1. hydroxylated monoclinic HfO2(-111), with 2.3 terminal OH and 2.3 bridging OH per nm², reaction O-H* + Hf(NEtMe)4 → O-Hf(NEtMe)3* + HNEtMe (Hf(NEtMe)4 = tetrakis(ethylmethylamido)hafnium), 1.31 nm² cell: optB88-vdW//r²SCAN+rVV10 (remark: r2SCAN+rVV10 missed its lab check on barriers) activation energy E$_a$ referenced to the adsorbed state 0.23 eV, E$_{TS}$ − E(separated reactants) -2.03 eV
2. non-crystalline SiO$_2$ with 4.1 surface OH groups per square nanometer, reaction O-[C3H9Si]* + ZrCp(NMe2)3 → O-Zr(C5H5)(NMe2)2* + [C3H9Si]NMe2 (ZrCp(NMe2)3 = (cyclopentadienyl)tris(dimethylamido)zirconium) at a full inhibitor layer of (dimethylamino)trimethylsilane (bound by SiMe3(NMe2) + H* → SiC3H9* + C2H7N; 2.8 per nm²), less one molecule per cell,, 1.45 nm² cell: rev-vdW-DF2//r²SCAN+rVV10 (remark: not checked against measurements; a spectator ligand has slipped on or left its metal; one patch of a glass that a learned potential made; the slab has a lower form) ΔE$_{rxn}$ (separated reactants → adsorbed products) 0.41 eV
3. bare (0001) face of ruthenium, reaction [C4H9S]* + SiH2(NEt2)2 → NEt2* + [C4H9S]SiH2(NEt2) (SiH2(NEt2)2 = bis(diethylamino)silane) at a full inhibitor layer of butanethiol (bound by BuSH → C4H9S* + ½ H2; 5.7 per nm²), less one molecule per cell,, 1.57 nm² cell, gas at 10 Pa: transition-state theory on r²SCAN+rVV10 (remark: not checked against measurements; from a constrained structure, not a true saddle; with estimated vibrations) log10 of the prefactor of the reaction from the adsorbed state in s⁻¹ at 250 °C 11.4, log10 of the forward rate constant from the adsorbed state (s⁻¹) at 250 °C -16.1
4. amorphous MoO$_3$ with an OH density of 4.1 nm⁻², as a model of native Mo oxide, H2O adsorbed on a full inhibitor layer of bis(dimethylamino)dimethylsilane (bound by SiMe2(NMe2)2 + H* → SiC4H12N* + C2H7N; 2.0 per nm²), 1.46 nm² cell: optB88-vdW//r²SCAN+rVV10 (remark: r2SCAN+rVV10 missed its lab check on layers' densities and losses; one patch of a glass that a learned potential made) non-dissociative adsorption energy (negative if bound) -0.84 eV
5. bare (111) face of copper, reaction [C6H6N]* + CoCp(CO)2 → C5H5* + [C6H6N]Co(CO)2 (CoCp(CO)2 = dicarbonyl(cyclopentadienyl)cobalt) at a full inhibitor layer of aniline (bound by aniline → C6H6N* + ½ H2; 5.4 per nm²), less one molecule per cell,, 1.48 nm² cell, gas at 10 Pa: transition-state theory on rev-vdW-DF2//r²SCAN+rVV10 (remark: not checked against measurements; a higher saddle may lie on the way; a lower path may exist; an inhibitor lifts off the surface, over an unknown barrier; from a constrained structure, not a true saddle; with estimated vibrations) Arrhenius activation energy E$_a$ with the adsorbed state as initial state, T = 250 °C 2.67 eV, log10 of the forward rate constant from the adsorbed state (s⁻¹) at 250 °C -13.1, log10 of the reactive sticking probability at 250 °C -27.5
6. OH-terminated disordered RuO$_2$ layer on Ru(0001) at 3.8 OH/nm², modelling native ruthenium oxide, reaction O-H* + Ru(acac)3 → O-Ru(acac)2* + Hacac (Ru(acac)3 = tris(acetylacetonato)ruthenium), 1.57 nm² cell: optB88-vdW//r²SCAN+rVV10 (remark: r2SCAN+rVV10 missed its lab check on barriers; its electronic state is in doubt; one patch of a glass that a learned potential made) activation energy E$_a$ referenced to the adsorbed state 1.12 eV, E$_{TS}$ − E(separated reactants) -0.67 eV
7. NH$_2$/NH-terminated amorphous Si$_3$N$_4$ (4.3 NH$_2$/nm², 4.3 NH/nm²), reaction N-H* + Hf(NMe2)4 → N-Hf(NMe2)3* + HNMe2 (Hf(NMe2)4 = tetrakis(dimethylamido)hafnium) at a full inhibitor layer of benzoic acid (bound by PhCOOH + NH2* → C7H5O2* + NH3; 4.3 per nm²), 1.16 nm² cell, gas at 10 Pa: transition-state theory on optB88-vdW//r²SCAN+rVV10 (remark: not checked against measurements; from a constrained structure, not a true saddle; its edge-sharing tetrahedra may be unusually reactive; one patch of a glass that a learned potential made; the final products' energy is unknown; the slab has a lower form; with estimated vibrations) log10 of the site-normalised net rate (s⁻¹) at 150 °C, parallel reactions not considered -95.0, log10 of the site-normalised net rate (s⁻¹) at 250 °C, parallel reactions not considered -78.1, log10 of the site-normalised net rate (s⁻¹) at 350 °C, parallel reactions not considered -66.6
8. Si(100)-(2×1), with one NH2 and one H on each dimer, and every NH2 on the same side of the row, tricarbonyl(trimethylenemethane)ruthenium adsorbed on a full inhibitor layer of butanethiol (bound by BuSH + NH2* → C4H9S* + NH3; 3.4 per nm²), less one molecule per cell,, 1.18 nm² cell: optB88-vdW//r²SCAN+rVV10 (remark: not checked against measurements) non-dissociative adsorption energy (negative if bound) -0.82 eV
9. non-crystalline InGaZnO$_4$ with 6.9 surface OH groups per square nanometer, reaction O-H* + HfCp(NMe2)3 → O-Hf(NMe2)3* + CpH (HfCp(NMe2)3 = (cyclopentadienyl)tris(dimethylamido)hafnium), 1.16 nm² cell: HSE06-D3(BJ)//r²SCAN+rVV10 (remark: r2SCAN+rVV10 missed its lab check on barriers; a higher saddle may lie on the way; crowded by its periodic images; one patch of a glass that a learned potential made; the slab has a lower form) activation energy E$_a$ referenced to the adsorbed state 1.07 eV, E$_{TS}$ − E(separated reactants) -1.40 eV
10. clean distorted cubic-phase TaN(100), reaction Ta(NMe2)5 → Ta(NMe2)4* + NMe2* (Ta(NMe2)5 = pentakis(dimethylamido)tantalum) at a full inhibitor layer of acetic acid (bound by AcOH → C2H3O2* + ½ H2; 5.2 per nm²), less one molecule per cell,, 1.54 nm² cell, gas at 10 Pa: transition-state theory on rev-vdW-DF2//r²SCAN+rVV10 (remark: not checked against measurements; from a constrained structure, not a true saddle; its electronic state is in doubt; the ideal slab's distortion is peculiar to this cell; with estimated vibrations) Arrhenius activation energy E$_a$ with the adsorbed state as initial state, T = 250 °C 1.86 eV, log10 of the forward rate constant from the adsorbed state (s⁻¹) at 250 °C -7.7, lg(r$_f$ / s⁻¹) per site, reverse reaction excluded, T = 250 °C -15.5
11. bare TiN(100), (ethylcyclopentadienyl)(pyrrolyl)ruthenium adsorbed on a full inhibitor layer of acetylacetone (enol) (bound by Hacac → C5H7O2* + ½ H2; 3.4 per nm²), 1.78 nm² cell: transition-state theory on r²SCAN+rVV10 (remark: not checked against measurements; its electronic state is in doubt; with estimated vibrations) log10 of the rate constant for non-dissociative desorption in s⁻¹ at 150 °C 12.4
12. bare (111) face of iridium, reaction HfCp(NMe2)3 → Hf(NMe2)3* + C5H5* (HfCp(NMe2)3 = (cyclopentadienyl)tris(dimethylamido)hafnium), 1.02 nm² cell: optB88-vdW//r²SCAN+rVV10 (remark: r2SCAN+rVV10 missed its lab check on barriers; crowded by its periodic images) E$_{TS}$ − E(separated reactants) -1.46 eV